formula  space group  case  functional  remark  result
antipolar Pbca phase of HfO2 with Co substituted on 9.38% of the cation sites and 4.69% of the O sites vacant for charge compensation  -  fully relaxed Hf29Co3O61 supercell, one special quasi-random structure  r2SCAN+rVV10  not checked against measurements  energy difference from the polar Pca2_1 phase, E − E(Pca2_1) -13.6 meV per formula unit
3C-SiC (F-43m) with Ge on 1.56% of the Si sites (7.6×10²⁰ cm⁻³)  -  periodic array of neutral dopants, at the undoped r2SCAN lattice, no spin-orbit coupling  LAK on r2SCAN geometries  not checked against measurements  doped-to-undoped conduction band velocity ratio at the filling level for one electron per dopant, corrected for supercell band folding 1; fraction of spectral weight remaining in the unfolded conduction band at the one-electron-per-dopant filling level 100 %; Ge character of the conduction band at the Fermi level corresponding to one electron per dopant 1.2 %; projected weight of the undoped conduction band on the atom to be replaced, at the level one electron per dopant would reach 1.2 %
CuAl2 (copper dialuminide)  #140  solute W atoms, chemical potentials bounded by the elemental phases or spontaneous vacancy formation, competing compounds not considered  RPBE on r2SCAN geometries  the same calculation in r2SCAN missed its lab check  equilibrium activation energy for diffusion by the Al vacancy mechanism, relative to its most stable site (Cu-rich limit) 1.96 eV; Q (V_Al mechanism, equilibrium, Al-rich, from the most stable site) 2.39 eV
amorphous In-Zn oxide (In:Zn = 1:2)  -  In atom (neighbours O at 2.13, 2.15, 2.18, 2.19 and 2.46 Å; H at 1.86 Å; nearest metal Zn at 3.10 Å; 1.86 Å from the defect) at interstitial H (charge -1; as H on metal; nearest metals In at 1.9 Å, In at 1.9 Å, In at 3.1 Å, Zn at 3.1 Å and Zn at 3.2 Å)  LAK on r2SCAN geometries  such values missed their lab check, which had only other elements; a learned potential made the glass; usually not the lowest form at this charge  indium-115 quadrupolar coupling C_Q 203 MHz; asymmetry parameter of the nuclear quadrupole interaction 0.29